Computed values

crystal	space group	case	theory	remark	result
SnGeSb₂Te₅	Cm	+2% uniaxial strain along [001]	r²SCAN	-	E_strain 1.223 meV atom⁻¹; uniaxial stress σ (positive in tension) 0.600 GPa
Co₂NiCu	R3m	+0.8% biaxial strain in the (10-10) plane	MACE-MPA-0 (machine-learned potential)	-	E_strain 1.429 meV atom⁻¹; average in-plane stress (σxx + σyy)/2 (tensile > 0) 2.518 GPa
ordered Sn₀.₅Ge₀.₅TiO₄	Pmmm	+1.6% uniaxial strain along [001], other dimensions held	rigid-ion Morse (force field)	-	E_strain 3.659 meV atom⁻¹; uniaxial stress σ (positive in tension) 6.767 GPa
ordered W₀.₅Mo₀.₅O₃	P4cc	-1% biaxial strain in the (100) plane	GGA-PBEsol	-	E_strain 1.451 meV atom⁻¹; average in-plane stress (σxx + σyy)/2 (tensile > 0) -1.761 GPa
GeSiO4	Cmmm	+1% biaxial strain in the (100) plane	RPBE	-	E_strain 3.341 meV atom⁻¹; average in-plane stress (σxx + σyy)/2 (tensile > 0) 5.822 GPa
TiNi15Al4	P4/mmm	+1.5% biaxial strain in the (110) plane, other dimensions held	EAM (force field)	-	E_strain 4.288 meV atom⁻¹; average in-plane stress (σxx + σyy)/2 (tensile > 0) 3.543 GPa
PtSSe	-	sheet, +2.4% biaxial strain in its plane	CHGNet 0.3.0 (machine-learned potential)	-	E_strain 5.497 meV atom⁻¹; mean in-plane stress (σxx + σyy)/2 (negative in compression) 0.905 N/m
NbVO₅	Cm	-2.4% biaxial strain in the (001) plane	PET-MAD-S 1.6 (machine-learned potential)	-	E_strain 13.46 meV atom⁻¹; average in-plane stress (σxx + σyy)/2 (tensile > 0) -6.388 GPa
InGa3Se2S2	P3m1	-2.25% biaxial strain in the (0001) plane, other dimensions held	MACE-MPA-0+D3(BJ) (machine-learned potential)	-	E_strain 9.611 meV atom⁻¹; average in-plane stress (σxx + σyy)/2 (tensile > 0) -2.983 GPa
stannite-type copper manganese tin sulfide	-	+1.5% biaxial strain in the (100) plane, other dimensions held	PET-OMat-S (machine-learned potential)	-	E_strain 3.920 meV atom⁻¹; average in-plane stress (σxx + σyy)/2 (tensile > 0) 1.974 GPa
ferroelectric orthorhombic hafnium oxide	-	+1.6% uniaxial strain along [100]	GGA-PBEsol	-	E_strain 2.743 meV atom⁻¹; uniaxial stress σ (positive in tension) 4.899 GPa
ordered Ge₀.₁₂₅Si₀.₈₇₅	R3	-4.5% biaxial strain in the (0001) plane, other dimensions held	PET-OMat-S (machine-learned potential)	-	E_strain 50.31 meV atom⁻¹; average in-plane stress (σxx + σyy)/2 (tensile > 0) -10.33 GPa
InAlSb2	P3m1	-1.2% biaxial strain in the (0001) plane	GGA-PBE	-	E_strain 2.917 meV atom⁻¹; average in-plane stress (σxx + σyy)/2 (tensile > 0) -1.199 GPa
VW	Cmmm	+2% biaxial strain in the (001) plane, other dimensions held	GGA-PBE	doubtful: it includes the strain energy of another functional's geometry	E_strain -5.724 meV atom⁻¹
Y₂Sc₂InN₅	I4/mmm	-2.4% biaxial strain in the (001) plane	GGA-PBEsol	-	E_strain 18.92 meV atom⁻¹; average in-plane stress (σxx + σyy)/2 (tensile > 0) -10.31 GPa
TiSiO₄ (titanium orthosilicate)	F4̄3m	+3.6% shear strain between [110] and [001]	rigid-ion Morse (force field)	-	E_strain 4.279 meV atom⁻¹; shear stress 1.902 GPa
ZrSiO₄ (zirconium silicate)	F4̄3m	-1% biaxial strain in the (110) plane	SevenNet-0 (machine-learned potential)	-	E_strain 1.506 meV atom⁻¹; average in-plane stress (σxx + σyy)/2 (tensile > 0) -0.989 GPa
K3P	P63/mmc	+5.4% shear strain between [1-100] and [0001]	LDA	-	E_strain 1.768 meV atom⁻¹; shear stress 0.325 GPa
TiSnS₄	Imma	-1% uniaxial strain along [100]	PET-OMAD-S (machine-learned potential)	-	E_strain 0.556 meV atom⁻¹; uniaxial stress σ (positive in tension) -0.844 GPa
ordered AlTa₀.₅Nb₀.₅N₂O	P1	+2% biaxial strain in the (001) plane, other dimensions held	SevenNet-l3i5+D3(BJ) (machine-learned potential)	-	E_strain 9.942 meV atom⁻¹; average in-plane stress (σxx + σyy)/2 (tensile > 0) 4.819 GPa
VW₃	Cmmm	-0.5% biaxial strain in the (001) plane	PET-MAD-S 1.6 (machine-learned potential)	-	E_strain 1.005 meV atom⁻¹; average in-plane stress (σxx + σyy)/2 (tensile > 0) -2.089 GPa
orthorhombic perovskite barium titanate	-	+3% uniaxial strain along [010], other dimensions held	GGA-PBE	-	E_strain 6.656 meV atom⁻¹; uniaxial stress σ (positive in tension) 5.322 GPa
MgScGaO₄	R3m	+4.5% uniaxial strain along [0001]	LDA	-	E_strain 12.68 meV atom⁻¹; uniaxial stress σ (positive in tension) 8.451 GPa
ordered Zn₀.₅Cd₀.₅Sn₂O₃	Cm	+1.5% biaxial strain in the (010) plane	GGA-PBE	-	E_strain 2.232 meV atom⁻¹; average in-plane stress (σxx + σyy)/2 (tensile > 0) 1.404 GPa